Nb4NiP (P4/mcc)
functional: r²SCAN+rVV10
E_f: -0.5 eV atom⁻¹

CdZn2O3 (Cmc2_1)
functional: r²SCAN with independent particles and r²SCAN's gap
IPA optical dielectric constant: 5.24
spread of the absorption onset energy E_onset between polarisations: 0.11 eV